| Crystal | Space group | System | Theory | Remark | Result |
|---|---|---|---|---|---|
| 4H-silicon carbide | - | substitutional vanadium impurity at the Si site, -1 charge state with 2 unpaired electrons, at the Si k site of the 4H polytype, orientationally averaged, excluding scattering by free carriers | HSE06 (partly with r2SCAN force constants) + T-matrix and Boltzmann transport | the same calculation in r2SCAN missed its lab check on dopants that give free carriers; the defect's scattering is probably a little low; leaves out scattering by the defect's spin or reorientation; from a small supercell, whose images affect the defect strongly | threshold defect concentration (lowering the lattice thermal conductivity at 300 K by 10%) 4.1e+18 cm⁻³; threshold defect concentration (lowering the lattice thermal conductivity at 300 K by 50%) 9.7e+19 cm⁻³ |
| rock-salt magnesium oxide | - | substitutional C impurity at the O site, q = +4, C displaced from the lattice site on relaxation, similar to a vacancy–interstitial complex, without phonon–carrier scattering | PBEsol (partly with r2SCAN force constants) + T-matrix and Boltzmann transport | the same calculation in r2SCAN missed its lab check on dopants that give free carriers; the defect's scattering is probably a little low | threshold defect concentration (lowering the lattice thermal conductivity at 300 K by 10%) 1.2e+19 cm⁻³; threshold defect concentration (lowering the lattice thermal conductivity at 300 K by 50%) 1.6e+20 cm⁻³ |
| zinc-blende GaAs | F-43m | Si on As's site, charge -1, no free-carrier scattering | PBEsol (partly with r2SCAN force constants) + T-matrix and Boltzmann transport | the same calculation in r2SCAN missed its lab check on dopants that give free carriers; the defect's scattering is probably a little low | threshold defect concentration (lowering the lattice thermal conductivity at 300 K by 10%) 7.1e+19 cm⁻³ |
| zinc-blende indium phosphide | - | substitutional Cl impurity at the P site, q = +2, without phonon-carrier scattering | r2SCAN + T-matrix and Boltzmann transport | this method missed its lab check on dopants that give free carriers; the defect's scattering is probably a little low | threshold defect concentration (lowering the lattice thermal conductivity at 300 K by 10%) 1.3e+18 cm⁻³; threshold defect concentration (lowering the lattice thermal conductivity at 300 K by 50%) 2.5e+19 cm⁻³ |